At the SCAN level, C49 TiSi2 (Cmcm) shows a density of states within about 0.2 eV of the Fermi energy of 0.249 states/eV per atom.
At the r2SCAN+D3(BJ)-ATM level, the C54 titanium digermanide(100) surface (Fddd) (6.2 Å film) shows a density of states within about 0.2 eV of the Fermi energy of 0.747 states/eV per atom.
According to LDA (VWN), an ultrathin sheet of Ge₂Si (I4/mmm) (2 layers) (remark: doubtful) has a density of states within about 0.2 eV of the Fermi energy of 0.377 states/eV per atom.
According to LDA, Zr₂AlC MAX phase (P6₃/mmc) has a density of states within about 0.2 eV of the Fermi energy of 0.346 states/eV per atom.